According to BEEF-vdW on rev-vdW-DF2 geometries, an ordered monolayer of the phosphonic acid C10H6F17O3P (R-PO(OH)2 → RPO3H* + ½ H2, R = 1H,1H,2H,2H-perfluorodecyl) on bare WC(0001), ending in W (surface density 2.28 molecules per nm², 1 in each cell) (remark: this kind of calculation missed its lab check; such changes were mostly too negative) has a work function shift ΔΦ on coating of -1.61 eV.
At the optB88-vdW//rev-vdW-DF2 level, the reaction MoH2(EtCp)2* → MoH2(cyclo[C(CHCH3)CHCHCHCH])(EtCp)* + H* on Mo(110) precovered with 9.1 NH per nm² (surface cell area 1.75 nm²) (remark: the same calculation in rev-vdW-DF2 missed its lab check on clean surfaces' barriers; the layer has a lower arrangement that the search missed; the layer rearranges into a higher form than its reference, and a lower one may exist) shows a transition-state energy referenced to the vapor-phase reactant of -1.69 eV and a change in transition-state energy from the clean surface, with both energies relative to the gas of 2.55 eV.